anatase (TiO2), substitutional Mo impurity at the Ti site (Mo_Ti) by DD-RSH-CAM (remark: further charges may be stable) -> PL FWHM (300 K, hole capture, initial charge +1) 0.73 eV
BaSr2O3 in P-3m1, Ba vacancy (V_Ba) by r2SCAN with HSE06 band edges (remark: further charges may be stable) -> PL FWHM (300 K, electron capture, initial charge -1) 0.54 eV
HgZn3Te4 in Pmn21, interstitial Te by r2SCAN+rVV10 with HSE06 band edges -> PL FWHM (300 K, electron capture, initial charge +1) 0.29 eV
hexagonal CdS, interstitial Cd (Cd_i) by r2SCAN+rVV10 with HSE06 band edges (remark: further charges may be stable) -> PL FWHM (300 K, hole capture, initial charge +1) 0.40 eV
RbNaS in P4/nmm, substitutional F impurity at the S site (F_S) by r2SCAN+rVV10 with HSE06 band edges -> PL FWHM (300 K, hole capture, initial charge 0) 0.43 eV
Ca2Ge3O8 in C2/m, O vacancy (V_O), site 8j at 0.1 0.22 0.89 by r2SCAN with HSE06 band edges (remark: further charges may be stable) -> PL FWHM (300 K, hole capture, initial charge 0) 0.72 eV
cubic Dy2O3, Fe in an interstitial position (Fe_i) by r2SCAN with HSE06 band edges (remark: further charges may be stable) -> PL FWHM (300 K, hole capture, initial charge +1) 0.59 eV
Sr3Te2S in I4/mmm, Sr vacancy (V_Sr), site 2a at 0 0 0 by r2SCAN+rVV10 with HSE06 band edges -> PL FWHM (300 K, electron capture, initial charge -1) 0.37 eV